Compound, Symmetry, System, Functional, Remark, Result
TaWCo6, P-6m2, -0.75% biaxial strain in the (0001) plane, EAM (force field), -, ΔE vs. the undeformed cell 1.720 meV/atom; mean in-plane stress σ_∥ (positive = tensile) -3.100 GPa
zinc-blende InN, -, "+3% [110] uniaxial strain, lateral dimensions fixed", DFT-PBE, -, ΔE vs. the undeformed cell 9.110 meV/atom; uniaxial stress σ (positive in tension) 5.822 GPa
ilmenite-type MnGeO₃, -, [0001] axis strained uniaxially by -2%, rigid-ion Morse (force field), -, ΔE vs. the undeformed cell 3.130 meV/atom; uniaxial stress σ (positive in tension) -4.774 GPa
GdYO2, R3m, +2% biaxial strain in the (0001) plane, MACE-MPA-0 (machine-learned potential), -, ΔE vs. the undeformed cell 7.677 meV/atom; mean in-plane stress σ_∥ (positive = tensile) 3.068 GPa
Hg1 S2 Zn1, "P3m1, no. 156", "+1.6% biaxial strain in (0001), no Poisson relaxation", DFT (LDA), doubtful, ΔE vs. the undeformed cell 4.804 meV/atom
Hf5 N6 Ti1, "P4/mmm, no. 123", [100] axis strained uniaxially by -1%, PET-OMAD-S (machine-learned potential), -, ΔE vs. the undeformed cell 1.261 meV/atom; uniaxial stress σ (positive in tension) -3.626 GPa
Al2 N1 P1, "R3m, no. 160", "(0001) biaxial strain, ε = -2.4%", DFT (LDA), -, ΔE vs. the undeformed cell 12.90 meV/atom; mean in-plane stress σ_∥ (positive = tensile) -5.136 GPa
4H-SiC, P63mc, +0.75% biaxial strain in the (0001) plane, CHGNet 0.3.0+D3(BJ) (machine-learned potential), -, ΔE vs. the undeformed cell 1.236 meV/atom; mean in-plane stress σ_∥ (positive = tensile) 2.553 GPa